Computed values

Compound & System & Theory & Remark & Initial-state O 1s core-level binding energy shift relative to the O average in the defect-free film [eV] & O 1s BE shift (initial state only, same atom, defective minus pristine) [eV] \\
\hline
amorphous In2O3 & O atom (bonded to 4 In; 2.93 Å from the defect) at interstitial H (charge -1; as H on metal; nearest metals In at 2.0 Å, In at 2.0 Å, In at 2.6 Å, In at 2.8 Å and In at 3.4 Å) & DFT-r2SCAN & not checked against measurements; a learned potential made the glass; usually not the lowest form at this charge; without the cell's charged background, about 0.2 eV higher per unit of positive charge; with the core hole its sign may differ & -0.18 & 0.03 \\
amorphous In-Ga-Zn-O (In:Ga:Zn = 1:3:6) & O atom (bonded to 3 Ga; 3.78 Å from the defect) at interstitial H (charge -1; as a hydroxyl; nearest metals Zn at 2.5 Å, Zn at 2.5 Å, Zn at 2.6 Å, Zn at 2.8 Å and Zn at 3.0 Å) & DFT-r2SCAN & not checked against measurements; a learned potential made the glass; it may ionize in a larger cell; metals trap two of the electrons, and in HSE06 such forms are almost never as stable as charge +1; without the cell's charged background, about 0.2 eV higher per unit of positive charge; with the core hole its sign may differ & 0.50 & -0.13 \\
amorphous indium zinc oxide with an atomic In:Zn ratio of 1:3 & O atom (bonded to 2 In and 2 Zn; 3.28 Å from the defect) at an O vacancy holding one H (charge -1; as H on metal; the missing O was bonded to 1 In and 3 Zn; nearest metals In at 1.4 Å, Zn at 1.8 Å, Zn at 2.1 Å, Zn at 2.7 Å and Zn at 3.3 Å) & DFT-r2SCAN & not checked against measurements; a learned potential made the glass; it may ionize in a larger cell; metals trap two of the electrons, and in HSE06 such forms are almost never as stable as charge +1; without the cell's charged background, about 0.2 eV higher per unit of positive charge; with the core hole its sign may differ & -0.05 & 0.04 \\
amorphous InGaZnO4 of low density (4.75 g/cm³) & O atom (bonded to 1 In and 2 Zn; 2.65 Å from the defect) at an O vacancy holding two H (charge +2; as one H on metal and a hydroxyl; the missing O was bonded to 2 In and 1 Zn; nearest metals In at 2.0 Å, Zn at 2.5 Å, Zn at 2.8 Å, Zn at 3.7 Å and Ga at 4.0 Å) & DFT-r2SCAN & not checked against measurements; a learned potential made the glass; includes a lasting rearrangement of the glass; without the cell's charged background, about 0.2 eV higher per unit of positive charge; with the core hole its sign may differ & 0.30 & 0.74 \\